First-principles data

r²SCAN predicts that Ba3 Dy2 P4 S16 (Pbcn, no. 60) (remark: 4f levels left out) has a theoretical minimum direct energy gap of 2.75 eV.